Calculated properties

Q: What does phonons at Γ and the response to a field (r²SCAN+rVV10) give for BeCdGe₂P₄ [I4̄]?
A: The static permittivity, as AMSET was given it is 12.1 and the polar phonon's effective energy is 45 meV.

Q: What does the Boltzmann equation for a metal (on r²SCAN's electron-phonon coupling, with PBEsol's spin-orbit correction) give for Hf₂Ti₃C₄ [C2/m]?
A: The mean free path of electrons at 300 K in r2SCAN, with any correction for spin-orbit coupling is 11.6 nm, the phonon-limited resistivity at 300 K in r2SCAN, with any correction for spin-orbit coupling is 18.61 μΩ cm, the resistivity at 300 K of a square wire 8 nm wide in r2SCAN, with any correction for spin-orbit coupling is 31.6 μΩ cm, the Drude lifetime of the electrons at 300 K is 21.54 fs, the ratio of the highest to the lowest resistivity by direction in r2SCAN, with any correction for spin-orbit coupling is 2.45 and the phonon-limited resistivity at 300 K along the best direction in r2SCAN, with any correction for spin-orbit coupling is 14.01 μΩ cm.

Q: What does r2SCAN meta-GGA give for Sc2AsTe [R-3m]?
A: The energy of formation is -1.51 eV per atom.

Task: estimate the DD-r²SCANH with spin-orbit coupling result for PbSiO4 [I-4].
Answer: excess of the least direct gap over the band gap by DD-r2SCANH 0.52 eV

Task: estimate the r²SCAN+rVV10 result for KTiPSe5 [C2/m].
Answer: lattice thermal conductivity in its best direction at 300 K by the Boltzmann equation in r2SCAN 0.93 W/(m K)

Task: estimate the HSE06 hybrid DFT result for ordered CdSe₀.₂₅S₀.₇₅ [R3m].
Answer: calculated least direct gap 1.68 eV, density 4.92 g/cm³ and energy above competing phases 8 meV/atom

Task: estimate the r2SCAN meta-GGA result for Ca₃Nb₆O₁₁ [P3̄m1].
Answer: electronic permittivity by r2SCAN 6.70

Q: What does HSE06 hybrid DFT give for ZnGa₄As₄S [R3m] (carriers: electrons)?
A: The least vertical distance from the electrons' band to the next, near its edge, in HSE06, up to 5 eV is 0.14 eV.

Q: What does HSE06 hybrid DFT give for Cu₂CdSiSe₃S [Cm] (temperature: 300)?
A: The lattice thermal conductivity in its best direction at 300 K by the Boltzmann equation in HSE06 is 3.43 W/(m K), the mean lattice thermal conductivity with one isotope of each element at 300 K by the Boltzmann equation in HSE06 is 3.30 W/(m K), the share of the heat-carrying phonons' scattering that is by four-phonon collisions at 300 K by the Boltzmann equation in HSE06 is 14.2 %, the free path beyond which half of the heat is carried at 300 K by the Boltzmann equation in HSE06 is 141.1 nm, the lattice thermal conductivity along a at 300 K by the Boltzmann equation in HSE06 is 3.42 W/(m K) and the lattice thermal conductivity along b at 300 K by the Boltzmann equation in HSE06 is 3.40 W/(m K).

Task: estimate the BSE on r²SCAN result for ordered Ga₀.₂₅Al₁.₇₅O₃ [R3̄].
Answer: linear dichroism of the O K edge 0.98 Mb and depth of the O K edge's first peak under the conduction band by the Bethe-Salpeter equation -1.9 eV

Task: estimate the r²SCAN+rVV10, without spin-orbit coupling, averaged at 300 K, over all directions result for CuGa₂AsTe₂ [I4̄m2].
Answer: mean hole mass 0.36 mₑ

Q: What does AMSET (on r²SCAN's bands) give for ScGaO₃ [P6₃cm] (wavelength: 193, thickness: 2000, diameter: 50, bias: 3, gap: G0W0, bands: semilocal)?
A: The mobility of electrons in the photodiode is 153.7 cm²/(V s) and the mobility of holes in the photodiode is 12.4 cm²/(V s).

Q: What does r²SCAN+rVV10 give for the (100) surface of In3AlBi4 [P-43m]?
A: The surface energy is 0.36 J/m².

Q: What does r2SCAN meta-GGA give for ordered ZnSn₀.₅Ge₀.₅N₂ [Pc] (temperature: 300)?
A: The lattice thermal conductivity along c at 300 K by the Boltzmann equation in r2SCAN is 47.62 W/(m K).

Q: What does a learned potential, Reuss's bound at 300 K, on a structure that the potential relaxed and DFT didn't give for DyCoB₄ [Pbam]?
A: The Reuss bulk modulus at 300 K by a learned potential is 200.8 GPa.

Q: What does r²SCAN+rVV10 give for Ba3CeS7 [Imm2]?
A: The energy of formation is -1.97 eV per atom.